perovskite KMgH₃
functional: DFT (r2SCAN)
CBM effective mass: 0.38 m_0

monoclinic Ba₃Ce₂ThAs₆ [C2/m, no. 12]
functional: r2SCAN+rVV10
volume per atom: 31 Å³ per atom

monoclinic K₂H₂Po [C2/c, no. 15]
functional: r2SCAN shifted to the HSE06 gap+SOC
lowest photon energy with direct absorption coefficient α_dir ≥ 1 μm⁻¹: 3.11 eV
computed blueshift of the absorption onset from the bandgap: 0.02 eV
lowest photon energy with direct absorption coefficient α_dir ≥ 10 μm⁻¹: 3.22 eV
direct optical absorption coefficient α at λ = 589 nm: 0.00 per μm
maximum theoretical PV efficiency for a 0.5-micrometer-thick absorber (direct absorption only): 3.3 %

trigonal CsHgPaBr₆ [P3̄1c, no. 163]
functional: r2SCAN+rVV10
⟨q_Bader⟩(Cs): 0.89 e
⟨q_Bader⟩(Hg): 0.04 e
⟨q_Bader⟩(Pa): 2.41 e
⟨q_Bader⟩(Br): -0.56 e

TaV2Rh [P42/mmc]
functional: DFT (r2SCAN)
shortest V–V distance: 2.40 Å
shortest Ta–Ta distance: 2.51 Å
V–Rh nearest-neighbor distance: 2.70 Å

double hexagonal close-packed Ce [P6₃/mmc, no. 194]
functional: DFT (r2SCAN)
remark: metallic, and in good metals electrons carry most of the heat
B/G: 1.31
longitudinal speed of sound: 2.87 km/s
transverse wave speed c_T: 1.77 km/s
mean sound speed: 1.95 km/s
Debye temperature θ_D: 196 K
minimum lattice thermal conductivity: 0.41 W/m·K
experimental value: Ce (Fm-3m): longitudinal speed of sound 2.3 km/s (298 K), transverse speed of sound 1.34 km/s, Debye temperature 136 K (low-temperature limit (0 K))

monoclinic TcSbO₂F₈ [P2₁/c, no. 14]
functional: r2SCAN+rVV10
average Bader volume per Tc atom: 8.9 Å^3
average Bader volume per Sb atom: 8.2 Å^3
average Bader volume per O atom: 15.3 Å^3
average Bader volume per F atom: 14.6 Å^3

monoclinic K₂MgNpSe₄ [P2/m, no. 10]
functional: r2SCAN+rVV10
computed VBM–CBM gap: 1.2 eV